Computed values

With PBE0-D3(BJ)/SMD//B3LYP-D4, we obtain for cleavage of the Si–O bond in Si(OSiH3)2(CH3)-OSiH3, a molecular model of low-k organosilicate glass, by aqueous HF (plus 3 explicit H2O, etchant conc. 1 M, proceeding associatively) (remark: this method missed its lab check) a Gibbs energy barrier at 25 °C (largest rise from the reactants or any minimum reached first) of 74.7 kJ/mol and a log10 of the Eyring rate per bond in s⁻¹ (25 °C, 1 mol/L of etchant) of -0.3.

Calculations on In–As bond oxidation in In(OH)2(H2O)-AsH2 (InAs cluster model) by aqueous H2O2 (alternative path (not the lowest found) via multi-step oxidation, 3 extra explicit waters, 1 M etchant) with LC-ωPBE-D3(BJ)/SMD//B3LYP-D4 (remark: this method missed its lab check; the metal has fewer neighbors than in many solids, so may react far more easily than its film; the metal may hold too few waters; ωB97M-V's barriers on metals are below measured ones) yield a Gibbs energy barrier at 25 °C (largest rise from the reactants or any minimum reached first) of 146.6 kJ/mol.